splitting of surface-bound NO into adsorbed nitrogen and oxygen atoms on Si-terminated Mo3Si(110) by rev-vdW-DF2 (remark: this method missed its lab check; the saddle has no imaginary mode on a rigid slab) -> activation barrier from the adsorbed reactant 0.28 eV
scission of the Si-N bond of Si(NH2)3-N(SiH3)2 (a Si3N4 model cluster) by H2F3⁻ in aqueous solution, 3 additional explicit water molecules, 1 M etchant, associative mechanism by PBE0-D3(BJ)/SMD//B3LYP-D4 (remark: this method missed its lab check) -> Gibbs energy of the reactant complex relative to the separated reactants (25 °C) -5.1 kJ/mol, Gibbs energy of the first transition state relative to the separated reactants (Si-F forms, 25 °C) 27.6 kJ/mol, Gibbs energy of the first intermediate relative to the separated reactants (adduct, 25 °C) -26.1 kJ/mol, Gibbs energy of the second intermediate relative to the separated reactants (adduct, 25 °C) 11.8 kJ/mol, Gibbs energy of the third transition state relative to the separated reactants (Si-N breaks, 25 °C) 19.4 kJ/mol, Gibbs energy of the product complex relative to the separated reactants (25 °C) -69.9 kJ/mol
a-Si3N4 with 4.3 NH2/nm² and 4.3 NH/nm², reaction Mo(CO)6 → Mo(CO)5* + CO at a full inhibitor layer of trichloro(propyl)silane (bound by Si(nPr)Cl3 + H* → SiC3H7Cl2* + HCl; 2.6 per nm²), less one molecule per cell,, 1.16 nm² surface unit cell by ωB97M-V//r2SCAN+rVV10 (remark: not checked against measurements; its edge-sharing tetrahedra may be unusually reactive; one patch of a glass that a learned potential made; the slab has a lower form) -> transition-state energy (relative to the separated reactants) 1.16 eV, activation barrier (from the adsorbed state) 1.73 eV, shift of the transition-state energy by the inhibitor (inhibited less uninhibited surface, each at its best site) 0.59 eV, reaction energy (from the separated reactants to the adsorbed products) 0.54 eV, reaction energy (from the separated reactants to the separated products) 0.67 eV
orthorhombic Hf0.5Zr0.5O2(100) on amorphous SiO2, Si atom (bonded to 3 O at 1.62 Å and 1 Si at 2.41 Å; 1.3 Å from the defect's centre; 3.1 Å into the amorphous SiO2 from the interface) at an O vacancy (charge 0; 2.1 Å into the amorphous SiO2 from the interface) in a stack by HSE06 ΔSCF (remark: atoms' shifts narrowly missed their lab check; one small model of the interface; the alloy is an ordered stand-in; the frozen core made Si's shifts 12% too large in test molecules) -> core-level Si 2p binding-energy shift (relative to the mean line inside the amorphous SiO2 without the defect) -0.46 eV
Al at the Σ9 symmetric tilt GB in bcc Mo with boundary plane (114) and tilt axis [1-10], substituted for Mo, areal solute concentration 2.37 atoms/nm² by r2SCAN + Landauer transport (remark: this method missed its lab check on pure metals' clean boundaries; may not be converged) -> specific resistance added to the clean boundary's -0.011 fΩ m², specific resistance 0.880 fΩ m², mean electron reflection probability 52.0 %, Landauer conductance per area 0.5906 ×10¹⁵ S/m²
dissociation of adsorbed SiCl3 into adsorbed SiCl2 and Cl on Rh(111) by RPBE//rev-vdW-DF2 (remark: not checked against measurements) -> reaction energy (each species adsorbed separately) -0.59 eV
gaseous BiCl, name: bismuth monochloride by binary-encounter-Bethe (BEB) theory on Hartree-Fock orbitals with an ωB97M-V threshold (remark: not checked against measurements) -> total electron-impact ionization cross section at 70 eV 8.35 Å², total electron-impact ionization cross section at 100 eV 7.63 Å², total electron-impact ionization cross section at 200 eV 5.54 Å², total electron-impact ionization cross section at 500 eV 3.04 Å², total electron-impact ionization cross section at 1000 eV 1.79 Å²
diamond cubic Si (Fd-3m), Au on Si's site next to C on Si's site, charge -1, C3v symmetry, local vibrational mode: the only one, 2-fold degenerate by HSE06 at r2SCAN's lattice -> harmonic wavenumber (64-site cell, one k-point) 698 cm-1
free-standing (100) film of 6 cation layers cut from body-centred tetragonal (P42/mnm) GaN, Miller indices referred to a 5.5 × 5.5 × 3.2 Å cell, 2×1 surface cell, 2 H2O adsorbed per 35 Å² cell on each surface by r2SCAN+rVV10 (remark: not checked against measurements; sensitive to the arrangement of H) -> magnitude of the difference between its faces' vacuum levels 0.01 eV, change in ionisation energy from the bare film (from the bulk band edge, mean of both faces) -1.31 eV
α-cristobalite SiO2(101) with 4.9 single silanols per nm², N atom (in C6H19N3Sb; bonded to 2 C and Sb; accepting an H bond from O) of reacted Sb(NMe2)3 (turned into C6H19N3Sb (with H from the slab, on O)), coverage 0.61 per nm² by r2SCAN ΔSCF on r2SCAN+rVV10 geometries (remark: not checked against measurements; other products may be lower) -> initial-state part of the N 1s shift (relative to N bonded to 2 C and Sb in gaseous Sb(NMe2)3) 1.32 eV
2H-WSe2, O(Se)–H(i) pair, 2H polytype, at the measured lattice, charge -1, atom: Se with 3 W at 2.52 Å, 3.3 Å from the defect by r2SCAN ΔSCF (remark: such values missed their lab check, which had only other elements) -> core-level Se 3d binding-energy shift (relative to the perfect crystal) -0.54 eV, initial-state part of the Se 3d shift (relative to the perfect crystal) -0.43 eV, final-state (screening) part of the Se 3d shift (relative to the perfect crystal) -0.11 eV
clean copper (111) surface, (cyclopentadienyl)tris(dimethylamido)hafnium adsorbed on a full inhibitor layer of methanesulfonic acid (bound by MeSO3H → CH3SO3* + ½ H2; 5.4 per nm²), less one molecule per cell,, 1.48 nm² surface unit cell by r2SCAN+rVV10 (remark: not checked against measurements; the reference layer relaxed to a lower form) -> molecular adsorption energy (negative if bound) -0.86 eV